| Compound | Case | Method | Remark | Initial-state Ga 1s binding-energy shift (relative to its element's mean in the defect-free film) [eV] | Initial-state Ga 1s binding-energy shift (relative to the same atom without the defect) [eV] |
|---|---|---|---|---|---|
| amorphous In-Ga-O with In:Ga = 1:5 | Ga atom (bonded to 4 O; 3.68 Å from the defect) at an O vacancy holding one H (charge +1; as H on metal; the missing O was bonded to 1 In and 2 Ga; nearest metals Ga at 1.9 Å, Ga at 2.1 Å, In at 2.2 Å, Ga at 3.6 Å and Ga at 3.6 Å) | r2SCAN | not checked against measurements; a learned potential made the glass; without the cell's charged background, about 0.2 eV higher per unit of positive charge; with the core hole its sign may differ | 0.16 | 0.15 |
| amorphous Ga-Zn oxide (Ga:Zn = 5:1) | Ga atom (bonded to 5 O; 3.60 Å from the defect) at an O vacancy holding one H (charge +1; as H on metal; the missing O was bonded to 3 Ga; nearest metals Ga at 1.9 Å, Ga at 2.0 Å, Ga at 2.1 Å, Ga at 3.0 Å and Ga at 3.5 Å) | r2SCAN | not checked against measurements; a learned potential made the glass; without the cell's charged background, about 0.2 eV higher per unit of positive charge; with the core hole its sign may differ | -0.17 | 0.07 |